compound; case; theory; remark; W 4f7/2 core-level binding energy (CLBE, Fermi-level reference, aligned to one measured peak) [eV]; tungsten 4f7/2 core-electron binding energy shift (ΔCEBE) from the same level in the substrate [eV]
pristine tungsten (110) substrate; "surface W atom (bonded to H and 10 W, and to Cl of the adsorbate; level with the adsorbate-free surface's top heavy atom) beside reacted HfCp2Cl2 (split into C10H9ClHf (on W), H (on W) and Cl (on W)), surface coverage 0.88 nm⁻²"; PBEsol ΔSCF on r2SCAN+rVV10 geometries; "its lab check passed, but had no case like this; other products may be lower"; 31.35; -0.04